DFT results

We ran LAK on r2SCAN geometries on an In atom (neighbours O at 2.07, 2.19, 2.22, 2.29 and 2.38 Å; nearest metal Ga at 2.84 Å; 1.95 Å from the defect) with the most spin in its sphere at an O vacancy (charge +1; the missing O was bonded to 1 In, 1 Ga and 1 Zn; nearest metals Ga at 1.6 Å, Zn at 1.8 Å, In at 2.0 Å, Zn at 3.4 Å and In at 3.4 Å) in a-InGaZnO4 (cooling rate 3 K/ps) (remark: not checked against measurements; a learned potential made the glass; the isotropic part lacks core polarization; this form is never the stable one in HSE06) and found that its A_iso(¹¹⁵In) is 2353 MHz, its ¹¹⁵In hyperfine interaction along the principal axis of weakest coupling is 2289 MHz, its intermediate-magnitude principal value of the ¹¹⁵In hyperfine tensor is 2292 MHz and its principal hyperfine parameter Aii of ¹¹⁵In (largest in magnitude) is 2479 MHz.